Calculated properties

1. SnSi6C (space group #1), neutral Si antisite on the C site (SiC), 32-atom supercell, elemental reference states: HSE06 (remark: doubtful: it includes the strain energy of another functional's geometry) defect formation energy -1.1 eV
2. AuTi4C2As (space group #187), Li incorporated on the Au sublattice (LiAu), on 1 of 4 sublattice sites: vdW-DF-cx (remark: doubtful: it includes the strain energy of another functional's geometry) substitution energy 1.1 eV
3. VZr2Hf2S10 (space group #12), Ti incorporated on the Zr sublattice (Ti(Zr)), on 1 of 4 sublattice sites: r2SCAN+D3(BJ) substitution energy 1.0 eV
4. RhTi7(100) slab (space group #71), thickness t = 6.1 Å: vdW-DF2 work function 3.0 eV